compound	symmetry	method	volume [Å³ per atom]
MgZr2O5	Cmcm, no. 63	DFT (r2SCAN)	13.5